{"formula": "beta-lead(IV) oxide", "sg": "No. 136", "case": "type: fluorite", "xc": "the RPA on a second structure type (on r²SCAN's orbitals)", "relative energy of the fluorite form by the RPA [meV per atom]": 102, "absolute RPA energy difference from the fluorite form [meV per atom]": 102}